Computed values

Crystal; Symmetry; System; Functional; Remark; Net spin moment of the cell [μB]; Largest spin moment on one atom [μB]
InGaSeTe; P3m1, no. 156; iodine dopant on a tellurium site (next to 3 Ga), 1 of 8 replaced; DFT-LDA; doubtful; 0.010; 0.002